| Compound | System | Theory | Remark | Result |
|---|---|---|---|---|
| SiF3CH3 on Si-terminated CoSi2(111) | - | r2SCAN+rVV10//rev-vdW-DF2 | the same calculation in rev-vdW-DF2 missed its lab check | adsorption energy, with more negative values meaning stronger binding -0.30 eV; energy of formation from CH4(g), SiH4(g), HF(g) and H2(g) -4.42 eV |
| gaseous Te(CF3)⁺ | triplet, cation of: (trifluoromethyl)tellurium | ωB97X-D3(BJ) | - | Te–C distance 2.237 Å |